DFT results

- BaMnAlIn2 (space group P4/mmm): HSE06 bulk elastic modulus 67 GPa
- Y2Rh5P2 (space group P4/mmm), Se incorporated on the P sublattice (Se_P), sublattice concentration 1/8: PBEsol mean density of states in a window of roughly ±0.4 eV centred on EF 0.465 states/eV per atom
- LaZn2In, (001) thin film, thickness ≈ 8 Å, indices referred to the ordered cell, Al substituted for the outermost In: PBEsol workfunction 3.30 eV
- TaGe2 (space group P3212), Zn substituting for Ge, 1 in 18: AM05 (remark: doubtful: the average over energy may be far from the value at the Fermi level itself, and can even change the other way) mean density of states in a window of roughly ±0.4 eV centred on EF 0.305 states/eV per atom
- BaLa2Pt (11-20) (space group R-3m), 4.2 Å thick layer: HISS workfunction 2.62 eV
- PtNb2S6, neutral vacancy on the S sublattice (V_S) (site 1 of 3) in a sheet, supercell size: 27 atoms: PBEsol workfunction 5.42 eV
- RaAgPoF (100) (space group P4/nmm), 4.7 Å thick layer: HSE06 E_vac − E_VBM 4.03 eV
- RbKAu2S2 (space group Amm2), As incorporated on the S sublattice (As_S) (6-fold site), sublattice concentration 1/8: PBEsol substitution energy 1.71 eV
- ordered Sn0.25Si0.25Ge0.5 (space group Pm), neutral Ge antisite on the Si site (Ge_Si) (next to 4 Ge), supercell size: 32 atoms: HSE06 calculated E_LUMO − E_HOMO 0.072 eV
- Pd2AuCuSn4 (space group P-3m1), (10-10) surface, 10.7 Å film: PBEsol mean density of states in a window of roughly ±0.2 eV centred on EF 0.514 states/eV per atom
- CoPSe (001) (space group Pbca), 16.6 Å thick layer: r2SCAN E_vac − E_VBM 5.06 eV
- ScPdSi (space group Pnma): r2SCAN mean density of states in a window of roughly ±0.4 eV centred on EF 0.495 states/eV per atom
- NiB (space group Pnma): PBEsol mean density of states in a window of roughly ±0.2 eV centred on EF 0.400 states/eV per atom
- UReB4 (010) (space group Cmmm), 4.6 Å thick layer: rVV10+SOC calculated band gap 0.00 eV
- Sr2HfSnO6 (space group P21/c), neutral Sr vacancy, 40-atom cell, from the pure elements: MACE-MPA-0 (machine-learned potential) formation energy E_f 7.49 eV
- Y6InTe5 (space group C2/m): r2SCAN a 7.589 Å, b 13.13 Å, unit-cell edge length c 7.578 Å
- RaCd2P2 (11-20) (space group P-3m1), 8.8 Å thick layer: r2SCAN electron affinity (EA) 2.90 eV
- Mo2C (space group Pnnm), (110) surface, 10.4 Å film: PBEsol workfunction 4.00 eV; vs lab value: Mo2C (phase not stated): work function = 4.74 eV
- Sr2PbSnO6 (space group P21/c), (010) surface, 11.8 Å film: HSE06 electron affinity (EA) 4.89 eV
- Ba2PrSbO6 (space group R-3): PET-OMat-S+D3(BJ) (machine-learned potential) atomic volume 16.1 Å^3/atom
- Ni6In2SnSb (space group Pmm2), neutral vacancy on the In sublattice (V_In) (site 1 of 2), supercell size: 30 atoms: HSE06 mean density of states in a window of roughly ±0.4 eV centred on EF 0.427 states/eV per atom
- AgCuIn2Te2S2 (space group Fmm2): HSE06 (remark: doubtful: it includes the strain energy of another functional's geometry) mixing enthalpy with respect to I-42m AgCuIn2S4 and I-42m AgCuIn2Te4 43.23 meV atom⁻¹
- AuHS (space group Aem2), neutral S antisite on the Au site (S_Au), 48-site supercell, all Δμ = 0 relative to the elemental phases: PBEsol (remark: doubtful: it includes the strain energy of another functional's geometry) formation energy E_f 1.10 eV
- Ti3VN4 (space group Cmmm), neutral vacancy on the vanadium sublattice (v_V), supercell size: 32 atoms: r2SCAN mean density of states in a window of roughly ±0.4 eV centred on EF 0.435 states/eV per atom